Simulation summary

| compound | symmetry | case | expt. | functional | remark | result |
|---|---|---|---|---|---|---|
| ordered Cd0.5Hg0.25Zn0.25S | #160 | - | - | TM | doubtful: it includes the strain energy of another functional's geometry | E_form -0.5 eV per atom |
| GaIrSc2 | #225 | - | - | DFT (PBEsol) | - | DOS near E_F (about ±0.2 eV) 0.459 states/eV per atom; Fermi velocity averaged over the Fermi surface 4.932 10⁵ m/s; G_H 50.75 GPa; polycrystalline Young's modulus (Hill) 134.8 GPa; elastic tensor component C11 176.7 GPa; elastic tensor component C12 107.8 GPa |
| Si5C | P3m1 | -0.8% biaxial strain in the (0001) plane | - | HSE06 hybrid DFT | - | computed band gap 0.0 eV |
| AlGa2B2Sb5 | #160 | - | - | DFT (PBEsol) | - | volume per atom 24 Å^3/atom |
| V2Mo4C3 | #157 | - | - | HSE06 hybrid DFT | - | volume per atom 12 Å^3/atom |
| AlZr2C | #160 | on the lattice of Ti2AlC | - | OFR2 | - | computed band gap 0.0 eV |
| SnZr3 | #63 | on the lattice of Ti3Sn | - | PET-OMat-S (machine-learned potential) | - | softest optical mode frequency at q = 0 (negative if unstable) 88.64 cm^-1 |
| TiNbGe2Si2 | F222 | - | - | BEEF-vdW | - | computed band gap 0.0 eV |
| TiAgYS4 | #74 | - | - | PET-OMAD-S+D3(BJ) (machine-learned potential) | - | G_H 24.32 GPa; polycrystalline Young's modulus (Hill) 66.09 GPa; Poisson's ratio from the Hill-averaged bulk and shear moduli 0.359; longitudinal sound velocity v_l (polycrystalline) 5.049 km/s; speed of sound (shear waves, polycrystal) 2.371 km/s; Debye temperature from elastic constants 290.6 K |
| ordered K0.5Rb0.5MgBi | #99 | - | - | DFT (PBEsol) | without LO-TO splitting | highest optical phonon frequency at Γ 246 cm^-1 |
| stibnite-type bismuth sulphide | - | +1.2% shear strain between [010] and [100] | Bi2S3 (Pnma): smallest direct gap = 1.7 eV (electrodeposited film) | DD-RSH-CAM | - | computed smallest valence-to-conduction band gap at the same k-point 2.156 eV |
| Nb2ZrCN2 | #107 | - | - | DFT (PBEsol) | - | volume per atom 11 Å^3/atom |
| PdPtHf2 | #123 | - | - | PET-MAD-S 1.6 (machine-learned potential) | doubtful: it relaxed to a cell whose proportions differ from the given one's by over 8% | E_form -0.8 eV per atom |
| Li3BrICl | Cc | - | - | PET-OMAD-S (machine-learned potential) | - | volume per atom 25 Å^3/atom |
| Al2Mg3Se6 | #146 | - | - | B3PW91 | - | volume per atom 27 Å^3/atom |
| Sn2Ge2S2TeSe | Pm | - | - | vdW-DF3-opt1 | - | m_h* (harmonic average over directions) 0.424 m₀; ΔE_mix vs. Pmn21 SnGeSSe and Pmn21 SnGeSTe 4.504 meV/atom |
| CaMg2I6 | #12 | - | - | PET-OMat-S+D3(BJ) (machine-learned potential) | - | volume per atom 36 Å^3/atom |
| Lu2SiSe | #123 | - | - | HISS+SOC | - | DOS near E_F (about ±0.2 eV) 0.126 states/eV per atom |
| Ba2Zn2SnAs | P-6m2 | - | - | r2SCAN meta-GGA | - | computed band gap 0.0 eV |
| CoRhTa | #194 | +1.5% biaxial strain in the (0001) plane | - | r2SCAN meta-GGA | - | volume per atom 14 Å^3/atom |
| diindium trioxide | #148 | - | In2O3 (Ia-3): band gap = 2.6 eV (298 K, indirect) | HSE06 hybrid DFT | - | computed band gap 2.7 eV |
| Mg5OSe4 | #119 | - | - | DFT-LDA | - | volume per atom 22 Å^3/atom |
| CsNCO | #160 | - | - | HSE06 hybrid DFT | - | density 2.628 g cm⁻³; average nearest-neighbor distance 1.690 Å; cell length a 4.777 Å; c lattice constant 16.78 Å; ⟨d⟩ from the Cs site to its 6 NNs 3.186 Å |
| SnSb2As | #25 | - | - | RPA@r2SCAN | doubtful: the cell and its end members may not have kept one structure | ΔE_mix vs. Pmm2 SnSb3 and Pmm2 SnAs3 6.706 meV/atom |
| Pt3NiTa6 | #38 | - | - | DFT (PBEsol) | - | cell length a 4.651 Å; length of lattice vector b 4.651 Å; c lattice constant 15.01 Å; density 17.69 g cm⁻³; average nearest-neighbor distance 2.708 Å; shortest Pt–X distance (X in the first shell) 2.658 Å |
| HgSnSe | P3m1 | - | - | HSE06 hybrid DFT | without LO-TO splitting | highest optical phonon frequency at Γ 159 cm^-1 |
| TaNbCSn | #164 | on the lattice of VNbCSn | - | r2SCAN+SOC | - | DOS near E_F (about ±0.2 eV) 0.370 states/eV per atom |
| CuSnSb2 | Cmmm | - | - | DFT-LDA | - | volume per atom 23 Å^3/atom |
| ordered Sn0.25Si0.75 | #63 | -2.25% biaxial strain in the (100) plane | - | AM05 | doubtful | E(ε) − E(0) 8.291 meV/atom |
| FeLiF4 | #65 | +0.8% uniaxial strain along [100] | - | LDA+U | - | net magnetic moment μ 0.0 μB/atom |
| Ga3CdCa | #119 | - | - | HSE06 hybrid DFT | - | bulk modulus 54 GPa |
| ordered In0.75Al0.25N | #215 | +2% biaxial strain in the (001) plane | In0.75Al0.25N (alloy, P63mc): electron mobility = 2 cm²/(V s) (film, 8e+19 carriers per cm³, RF reactive magnetron sputtered near 300 °C) | PBEsol on HSE06 bands+SOC | - | electron mobility averaged over all directions at 300 K 1810 cm2/V·s; average electron mobility in the strained plane at 300 K 1804 cm2/V·s; mobility of electrons along the normal to the strained plane at T = 300 K 1821 cm2/V·s; hole mobility μ_h at 300 K (averaged over directions) 21.77 cm2/V·s; μ_h (strain-plane average, 300 K) 20.57 cm2/V·s; μ_h (300 K, perpendicular to the strained plane) 24.18 cm2/V·s |